Compound  Space group  Case  Theory  Remark  Lattice thermal conductivity at 300 K with defect scattering from force-constant changes only (defect mass neglected) [W/m-K]
3C-SiC  F-43m  arsenic interstitial (As_i), +5 charge state, 1 × 10²⁰ defects per cm³, excluding phonon scattering by free carriers  HSE06 (partly with r2SCAN force constants) + T-matrix and Boltzmann transport  the same calculation in r2SCAN missed its lab check on dopants that give free carriers; the defect's scattering is probably a little low; may not be converged in the phonon mesh  274